1. tetragonal AgCu$_2$Al [P4mm, #99], (110) slab, d$_{slab}$ = 4.3 Å: GAM density of states within about 0.2 eV of the Fermi energy 0.557 states/eV per atom
2. tetragonal Au$_2$Zn$_2$In [P4/mbm, #127], (100) slab, d$_{slab}$ = 3.9 Å: r2SCAN density of states within about 0.2 eV of the Fermi energy 0.335 states/eV per atom
3. rhombohedral CaZn [R-3m, #166]: HSE06 density of states within about 0.2 eV of the Fermi energy 0.624 states/eV per atom, avg. Fermi velocity v$_F$ 6.006 10⁵ m/s
4. Zr$_2$O, film with its surfaces parallel to the (010) planes, ~8 Å thick: r2SCAN density of states within about 0.2 eV of the Fermi energy 1.078 states/eV per atom
5. Ti3Nb3GeSi2, (10-10) film, about 12 Å thick (on the ordered crystal's own axes), with Sn for the outermost Si: r2SCAN density of states within about 0.2 eV of the Fermi energy 0.684 states/eV per atom
6. tetragonal Zr$_2$TiGa$_2$ [P4/mbm, #127]: r2SCAN+SOC density of states within about 0.2 eV of the Fermi energy 0.450 states/eV per atom, maximum spin magnetic moment on a single atom 1.131 μ_B, largest orbital moment magnitude on any atom 0.028 μ_B
7. cubic sodium (Na) [Im-3m, #229], (111) slab, d$_{slab}$ = 19.3 Å: PBEsol (remark: doubtful) density of states within about 0.2 eV of the Fermi energy 0.574 states/eV per atom
8. hexagonal Y$_4$ZnC$_2$Bi [P-6m2, #187]: r2SCAN+SOC density of states within about 0.2 eV of the Fermi energy 0.734 states/eV per atom
9. orthorhombic TiMoAl$_2$ [Imm2, #44]: mBEEF (remark: doubtful: the average over energy may be far from the value at the Fermi level itself, and can even change the other way) density of states within about 0.2 eV of the Fermi energy 0.691 states/eV per atom
10. monoclinic Zr$_2$NiGe$_2$ [C2/m, #12], (001) slab, d$_{slab}$ = 8.5 Å: r2SCAN+rVV10 density of states within about 0.2 eV of the Fermi energy 0.932 states/eV per atom
11. tetragonal CaHfIr [P4/nmm, #129]: TM density of states within about 0.2 eV of the Fermi energy 1.078 states/eV per atom
12. monoclinic Sr$_4$IrPd [C2/c, #15], (001) slab, d$_{slab}$ = 9.6 Å: HSE06 density of states within about 0.2 eV of the Fermi energy 0.549 states/eV per atom